First-principles data

Compound  Symmetry  Case  Theory  Remark  Result
diamond cubic Si  Fd-3m, #227  point defect Ar_i, uncharged defects at 1E20/cm3, 300 K, relaxation-time approx.  HSE06 (partly with r2SCAN force constants) + T-matrix and Boltzmann transport  the same calculation in r2SCAN missed its lab check  50% accumulation frequency of the lattice thermal conductivity 1.5 THz; phonon MFP at 50% thermal conductivity accumulation 2300 nm
wurtzite GaN  -  point defect Pt_Ga, spin-polarized, total moment 2 μB at charge state +1 and 3 μB at charge state 0  DFT (r2SCAN)  from an extrapolated curve; such barriers missed their lab check, and real ones can be far lower  classical barrier for hole capture at charge state 0 (configuration-coordinate diagram) 0.02 eV